First-principles data

AuAlTe2 [No. 122], (110) surface by r2SCAN meta-GGA (remark: on (110), next to Au) → barrier to splitting gaseous H2 in r2SCAN 0.78 eV, transition-state energy for splitting H2 in r2SCAN 0.78 eV, energy of H2's fragments side by side in r2SCAN 0.61 eV
Th8Zn5Ga3Si10 [P3m1], (0001) surface by r2SCAN meta-GGA (remark: on the second side of (0001), next to Si and Zn) → barrier to splitting gaseous H2 in r2SCAN 0.93 eV, energy of H2's fragments side by side in r2SCAN 0.57 eV, transition-state energy for splitting H2 in r2SCAN 0.93 eV
NaYSnO4 [No. 62], (112) surface by the study of a molecule's splitting in DFT (r2SCAN, on a path from the gas that only a learned potential relaxed) (remark: on (112)) → barrier to splitting gaseous H2 in r2SCAN 0 eV
NaNi2CoO4 [No. 65], (021) surface by r2SCAN meta-GGA (remark: on (021), next to Co and O) → barrier to splitting gaseous H2 in r2SCAN 0.14 eV, barrier to splitting adsorbed H2 in r2SCAN 0.24 eV, transition-state energy for splitting H2 in r2SCAN 0.14 eV, energy of H2's fragments side by side in r2SCAN -0.31 eV
Al2V4O9 [P-3c1], (0001) surface by r2SCAN meta-GGA (remark: on (0001), next to V) → barrier to splitting gaseous H2 in r2SCAN 0.35 eV, transition-state energy for splitting H2 in r2SCAN 0.35 eV, energy of H2's fragments side by side in r2SCAN 0.31 eV
TiZnAl17As19 [No. 1], (2-53) surface by r2SCAN meta-GGA (remark: on the second side of (2−53), with the saddle 0.06 eV below the gas) → barrier to splitting gaseous H2 in r2SCAN 0 eV
MoGaAl [No. 109], (001) surface by r2SCAN meta-GGA (remark: on the Al side of (001), with the saddle 0.62 eV below the gas) → barrier to splitting gaseous H2 in r2SCAN 0 eV
Sc8CN3 [No. 166], (0001) surface by r2SCAN meta-GGA (remark: on (0001), nearest to Sc) → barrier to splitting gaseous H2 in r2SCAN 0.19 eV, transition-state energy for splitting H2 in r2SCAN 0.19 eV
NdMo6As2S6 [No. 148], (11-20) surface by r2SCAN meta-GGA (remark: on (11−20), next to As and Mo) → barrier to splitting gaseous H2 in r2SCAN 0.04 eV, barrier to splitting adsorbed H2 in r2SCAN 0.49 eV, transition-state energy for splitting H2 in r2SCAN 0.04 eV, energy of H2's fragments side by side in r2SCAN 0.04 eV
VCoSn4 [No. 125], (110) surface by r2SCAN meta-GGA (remark: on the second side of (110), nearest to V) → barrier to splitting gaseous H2 in r2SCAN 0.04 eV
Ac6GeTe5 [P-3m1], (01-14) surface by r2SCAN meta-GGA (remark: on (01−14), next to Ac and Ge) → barrier to splitting gaseous H2 in r2SCAN 0.34 eV, barrier to splitting adsorbed H2 in r2SCAN 0.47 eV, transition-state energy for splitting H2 in r2SCAN 0.34 eV, energy of H2's fragments side by side in r2SCAN 0.06 eV
Ba2TaN3 [No. 15], (010) surface by r2SCAN meta-GGA (remark: on (010), with the saddle 0.07 eV below the gas) → barrier to splitting gaseous H2 in r2SCAN 0 eV
LiRhZnSn [No. 216], (110) surface by r2SCAN meta-GGA (remark: on (110), nearest to Rh) → barrier to splitting gaseous H2 in r2SCAN 0.12 eV
O1-NiO2 [P-3m1], (0001) surface by r2SCAN meta-GGA (remark: on (0001), next to O) → barrier to splitting gaseous H2 in r2SCAN 1.53 eV, energy of H2's fragments side by side in r2SCAN -0.78 eV, transition-state energy for splitting H2 in r2SCAN 1.53 eV
Hf6Hg4C5 [No. 164], (0001) surface by r2SCAN meta-GGA (remark: on (0001), next to Hg) → barrier to splitting gaseous H2 in r2SCAN 1.54 eV, transition-state energy for splitting H2 in r2SCAN 1.54 eV, energy of H2's fragments side by side in r2SCAN 1.09 eV
PbPdO2 [No. 74], (100) surface by r2SCAN meta-GGA (remark: on (100), nearest to O) → barrier to splitting gaseous H2 in r2SCAN 0.68 eV, barrier to splitting adsorbed H2 in r2SCAN 0.75 eV, transition-state energy for splitting H2 in r2SCAN 0.68 eV
LaNiAsO [No. 129], (102) surface by r2SCAN meta-GGA (remark: on (102), nearest to Ni) → barrier to splitting gaseous H2 in r2SCAN 0.62 eV, barrier to splitting adsorbed H2 in r2SCAN 0.72 eV, transition-state energy for splitting H2 in r2SCAN 0.62 eV, energy of H2's fragments side by side in r2SCAN 0.46 eV
Ni2Cu2Zn3Sn [No. 115], (112) surface by r2SCAN meta-GGA (remark: on (112), nearest to Ni) → barrier to splitting gaseous H2 in r2SCAN 0.15 eV
wolframite-type InVO4, (010) surface by r2SCAN meta-GGA (remark: on (010), nearest to In and O) → barrier to splitting gaseous H2 in r2SCAN 0.23 eV, barrier to splitting adsorbed H2 in r2SCAN 0.30 eV, transition-state energy for splitting H2 in r2SCAN 0.23 eV, energy of H2's fragments side by side in r2SCAN -0.29 eV
Hf2TiSi4SbSe [No. 38], (001) surface by r2SCAN meta-GGA (remark: on the second side of (001), next to Hf and Se) → barrier to splitting gaseous H2 in r2SCAN 1.99 eV, transition-state energy for splitting H2 in r2SCAN 1.99 eV, energy of H2's fragments side by side in r2SCAN 1.69 eV
Zr5Hg4C2N2 [No. 156], (0001) surface by r2SCAN meta-GGA (remark: on the first side of (0001), next to Hg) → barrier to splitting gaseous H2 in r2SCAN 1.63 eV, energy of H2's fragments side by side in r2SCAN 1.20 eV, transition-state energy for splitting H2 in r2SCAN 1.63 eV
Sr3VO4N [No. 14], (100) surface by r2SCAN meta-GGA (remark: on (100), with the saddle 0.03 eV below the gas) → barrier to splitting gaseous H2 in r2SCAN 0 eV
Ho15Ga29Sb [No. 8], (001) surface by r2SCAN meta-GGA (remark: on the Ga2Sb side of (001), next to Ho) → barrier to splitting gaseous H2 in r2SCAN 0.09 eV, barrier to splitting adsorbed H2 in r2SCAN 0.33 eV, transition-state energy for splitting H2 in r2SCAN 0.09 eV
MnPt4 [No. 12], (001) surface by r2SCAN meta-GGA (remark: on (001), nearest to Pt) → barrier to splitting gaseous H2 in r2SCAN 0.02 eV